{"formula": "Ba-Zn compound BaZn13", "sg": "Fm-3c", "case": "(100) surface, a half layer of Ba termination above 2 Zn", "xc": "r2SCAN", "surface energy [J m⁻²]": 1.1}